DFT results

tetragonal Ge1 Hf2 in I4/mcm, no. 140 / r2SCAN+SOC / density of states within about 0.2 eV of the Fermi level 0.326 states/eV per atom